* LuYO3 (R3c): r²SCAN formation energy -3.82 eV/atom
* Na2CdGeS4 (Pc): GGA-PBE formation energy -0.80 eV/atom
* Ba2ScRuO6 (P4/mmm): r²SCAN formation energy -2.66 eV/atom
* BiAuS2 (R-3m): r2SCAN+rVV10 formation energy -0.10 eV/atom
* Gd3V2B10 (P6/mmm): GGA-PBE formation energy -0.59 eV/atom
* Li2FeF4 (I4/mmm): r2SCAN+U formation energy -2.84 eV/atom
* Mn7Sb8 (P-3m1): r2SCAN+rVV10 formation energy -0.20 eV/atom
* MgSO4 (magnesium sulfate) (P-43m): HSE formation energy -1.85 eV/atom [lab value: MgSO4 (orthorhombic): formation enthalpy -1284.9 kJ/mol (298 K)]